the reaction Al(CH3CH(CH2)CH3)3* → Al(CH3CH(CH2)CH3)2* + CH3CH(CH2)CH3* on Al/Ni-terminated NiAl(110) precovered with 2.4 Me-amd per nm², 1.64 nm² cell, Me-amd: N,N'-dimethylacetamidinate / r2SCAN+rVV10//rev-vdW-DF2 (remark: the same calculation in rev-vdW-DF2 missed its lab check on clean surfaces' barriers; it may split as it lands; the layer rearranges into a higher form than its reference, and a lower one may exist) / transition-state energy relative to the adsorbed reactant: 0.32 eV
(100) face of Si0.5Ge0.5 with a dimer reconstruction of 2×1 periodicity and one chemisorbed hydrogen per dimer atom, recoil ejection of H from the surface, kick 50° from the outward normal at a random open azimuth to the H atom, which has 1 H-Ge bond to the surface and is outermost, 1.22 nm² cell at 0 K, one trajectory after a recoil of 4.046 eV / r2SCAN molecular dynamics / potential energy gain after 3.5 fs: 1.55 eV / potential energy gain after 10.19 fs: 2.91 eV / potential energy gain after 22.13 fs: 3.12 eV / potential energy gain after 38.02 fs: 3.16 eV / potential energy gain after 56.94 fs: 3.17 eV
TaSi2 (P6222), interstitial C, most stable site, C next to 2 Si and 1 Ta / r2SCAN / Bader charge on C: -2.38 e / C Bader volume: 12.0 Å^3
substrate-free film with 6 layers of cations cut parallel to (-201) from a theta-phase Al2O3 crystal (C2/m), indexed on a 11.8 × 2.9 × 5.6 Å cell, 2×1 cell, with 4 H2O taken up on each face per 41 Å² cell / r2SCAN+rVV10 (remark: not checked against measurements; some molecules are loosely bound and turn easily; sensitive to the arrangement of H) / absolute electrostatic potential energy difference between the vacuum regions on either side of the slab: 0.00 eV / ionisation energy change ΔIE from the bare film (bulk band-edge reference, two-face average): -1.30 eV